We ran RPBE on Ti3Si2 (201) (P4/mbm) (slab: large) and found that its RPBE-calculated hydrogen adsorption energy ΔE_H* is -1.03 eV.
When Ac2Ni2Cl (0001) (R-3m) is calculated with RPBE (remark: relaxed again to a volume 9% larger than its try's), the RPBE-calculated hydrogen adsorption energy ΔE_H* is -0.34 eV.
We ran RPBE on Y4AsTe3 (201) (Cmmm) and found that its RPBE-calculated hydrogen adsorption energy ΔE_H* is 0.04 eV.
When Hf6Fe16Si7 (100) (Fm-3m) is calculated with RPBE, the RPBE-calculated hydrogen adsorption energy ΔE_H* is -0.66 eV, the RPBE-calculated sulfur adsorption energy ΔE_S* is -3.70 eV and the RPBE adsorption energy difference E_ads(H) − E_ads(S) is 3.04 eV.
When TbNi3As2 (11-3) (C2/m) is calculated with RPBE, the RPBE-calculated hydrogen adsorption energy ΔE_H* is -0.54 eV, the RPBE-calculated sulfur adsorption energy ΔE_S* is -1.66 eV and the RPBE adsorption energy difference E_ads(H) − E_ads(S) is 1.12 eV.
We ran RPBE on BaPdIn2Ge (112) (I4mm) and found that its RPBE-calculated hydrogen adsorption energy ΔE_H* is -0.26 eV, its OH adsorption energy (RPBE) is -0.47 eV and its difference in adsorption energy (H minus OH) calculated with the RPBE functional is 0.22 eV.
When CuAg (001) (P4/nmm) is calculated with RPBE (remark: relaxed again to a volume 8% larger than its try's), the RPBE-calculated hydrogen adsorption energy ΔE_H* is 0.41 eV, the OH adsorption energy (RPBE) is 0.55 eV and the difference in adsorption energy (H minus OH) calculated with the RPBE functional is -0.13 eV.
When Zr2Te (001) (C2/m) is calculated with RPBE, the RPBE-calculated hydrogen adsorption energy ΔE_H* is -0.74 eV, the OH adsorption energy (RPBE) is -1.38 eV and the difference in adsorption energy (H minus OH) calculated with the RPBE functional is 0.64 eV.